Computed values

WC predicts that the (110) surface of In$_{2}$Ti$_{2}$O$_{7}$ (indium titanium oxide) in #12 (15.6 Å film) (remark: doubtful: it includes the strain energy of another functional's geometry) has an E$_{surf}$ of 1.05 J/m2.

r2SCAN meta-GGA predicts that the Al$_\text{Ga}$ defect (next to 8 Ga, 2 Mg and 2 Zn) in ordered Mg$_{0.5}$Zn$_{0.5}$Ga$_{3}$ in #123 (1 in 24) has a substitution energy E$_{sub}$ of -0.03 eV.

HSE06 hybrid DFT gives the Au$_\text{Si}$ defect (6-fold site) in benitoite-type BaSi$_{4}$O$_{9}$ (1 in 8) a unit cell dimension a of 6.635 Å, a c lattice constant of 9.663 Å, an average distance from the dopant site to its 6 nearest neighbors of 2.055 Å and a relative change in mean atomic volume of 6.689 %.

Stillinger-Weber (force field) predicts that the (11$\bar{2}$0) surface of ZnSe (zinc selenide) in #160 (8.0 Å film) has an E$_{surf}$ of 0.95 J/m2. Experiment gives ZnSe (F-43m) a surface energy of 0.6 J/m² ((110) face, fracture energy, fracture experiments).

DD-RSH-CAM gives a neutral Ni vacancy in Rb2NiF4 in I4/mmm (28-atom cell) (remark: doubtful) a calculated widest band gap in the vicinity of the Fermi level of 5.823 eV and a calculated HOMO-LUMO energy gap ΔE$_{HL}$ of 5.823 eV.

HSE06 hybrid DFT gives a neutral Ge vacancy in CaAuAl4Ge2 in R-3m (32-atom cell, from the pure elements) (remark: doubtful: it includes the strain energy of another functional's geometry) a formation energy of 2.06 eV.

r2SCAN meta-GGA predicts that Cd$_{2}$ZnMg$_{3}$S$_{4}$Se$_{2}$ in #1 has a ρ of 3.743 g/cc, an average nearest-neighbor distance of 2.439 Å, a unit cell dimension a of 6.616 Å, a unit-cell parameter b of 7.065 Å, a c lattice constant of 7.096 Å and a Mg–neighbour distance averaged over the 4 closest atoms of 2.473 Å.

HSE06 hybrid DFT predicts that the (100) surface of Mn-Fe-Ni compound MnFe$_{2}$Ni in #139 (3.5 Å film) has a calculated E$_{gap}$ of 0.00 eV.